First-principles data

compound & space group & system & theory & remark & defect formation enthalpy ΔH$_{f}$ [eV] \\
\hline
intermetallic Ba$_{3}$Sr$_{3}$Ca$_{8}$ & P$\bar{1}$ & neutral Sr vacancy (next to 4 Ba, 6 Ca and 2 Sr), 28-atom supercell, referenced to the pure elements & PBEsol & - & 0.9 \\
TaNbMo$_{2}$C$_{2}$ (tantalum niobium molybdenum carbide) & P3m1 & neutral C vacancy (next to 3 Mo and 3 Nb), 24-atom supercell, referenced to the pure elements & PET-OMat-S (machine-learned potential) & - & 1.8 \\
C$_{5}$Si$_{2}$TiW$_{2}$ & R3m & neutral Si vacancy (site 2 of 2), 40-atom supercell, referenced to the pure elements & PET-MAD-S 1.6 (machine-learned potential) & - & 3.8 \\
beta-Hg & - & neutral lattice vacancy, 32-atom supercell, referenced to the pure elements & r²SCAN & doubtful: it relaxed to a cell whose proportions differ from the given one's by over 8% & 0.3 \\
intermetallic Mo$_{2}$CrMn$_{3}$ & R$\bar{3}$m & neutral Mn on the Mo site, 24-atom supercell, referenced to the pure elements & PBEsol & - & 0.3 \\
LiYS2 & I41/amd & neutral O interstitial, 32-atom cell, from the pure elements & r2SCAN+rVV10 & - & -1.1 \\
Ti$_{3}$Si$_{2}$ (titanium silicide) & P4/mbm & neutral Ti vacancy (6-fold site), 30-atom supercell, Ti-rich conditions & r²SCAN & - & 3.7 \\
intermetallic CaIrGa$_{3}$ & I4mm & neutral Ga vacancy (8-fold site), 25-atom supercell, referenced to the pure elements & r²SCAN & doubtful: it includes the strain energy of another functional's geometry & 1.8 \\
NaAuPbTe$_{2}$ (sodium gold lead telluride) & P$\bar{1}$ & neutral Te vacancy, 30-atom supercell, referenced to the pure elements & PET-OMAD-S (machine-learned potential) & - & 1.5 \\
Ca3Au2Zn9 & C2/m & neutral Ca vacancy (next to 2 Au and 14 Zn), 28-atom cell, from the pure elements & MACE-MPA-0 (machine-learned potential) & - & 2.4 \\
intermetallic Pt$_{2}$NiCu$_{2}$Al$_{7}$ & Cm & neutral Al on the Cu site (next to 5 Al and 3 Ni), 36-atom supercell, referenced to the pure elements & optPBE-vdW & doubtful: it includes the strain energy of another functional's geometry & 0.3 \\
CN$_{4}$NbZr$_{4}$ & R$\bar{3}$m & neutral interstitial B atom, 30-atom supercell, referenced to the pure elements & MACE-MPA-0 (machine-learned potential) & - & 3.4 \\
intermetallic LaAg$_{4}$Sn & F$\bar{4}$3m & neutral La vacancy, 24-atom supercell, referenced to the pure elements & AM05 & doubtful: it includes the strain energy of another functional's geometry & 2.4 \\
GeSi & Imm2 & neutral Si vacancy (site 5 of 5), 32-atom supercell, Ge-rich conditions & SevenNet-0 (machine-learned potential) & - & 1.7 \\
CsSrF3 & P4/mbm & neutral Cs-on-Sr antisite, 40-atom cell, from the pure elements & r2SCAN+D3(BJ) & doubtful: it includes the strain energy of another functional's geometry & 7.8 \\
Ni$_{2}$GaS$_{3}$ (nickel gallium sulfide) & Cc & neutral S vacancy (site 3 of 3), 36-atom supercell, referenced to the pure elements & HSE06 & doubtful: it includes the strain energy of another functional's geometry & 2.0 \\